Compound & System & Functional & Remark & log10 of the frequency factor for reaction of the adsorbed molecule in s⁻¹ at 250 °C & log10(k/s⁻¹) from the adsorbed state at 250 °C \\
\hline
bare Cu(111) & reaction HfCp2Me2 → HfC11H13* + CH3* (HfCp2Me2 = bis(cyclopentadienyl)dimethylhafnium) at a full inhibitor layer of aniline (bound by aniline → C6H6N* + ½ H2; 5.4 per nm²), less one molecule per cell,, 1.48 nm² cell, gas at 10 Pa & transition-state theory on r2SCAN+rVV10 & not checked against measurements; a surface atom is drawn up, over an unknown barrier; from a constrained structure, not a true saddle; with estimated vibrations & 12.0 & -33.6 \\